Calculated properties

PrZn$_{3}$WN$_{5}$ (space group No. 4) by r2SCAN meta-GGA => formation energy -0.59 eV per atom